DFT results

* Si-I, Nb interstitial (Nb_i), charge 0, spin 1/2, about C3v symmetry, nucleus: Nb with 10 Si at 2.45 to 2.81 Å, part of the defect and with the most spin: HSE06 (remark: transition-metal guests' couplings missed their lab check; sensitive to the k-mesh; much of the isotropic part may be the PAW potential's error; the PAW potential put a test molecule's isotropic part far off; the orbital term is left out, and may be large) isotropic HFCC of niobium-93 -69.3 MHz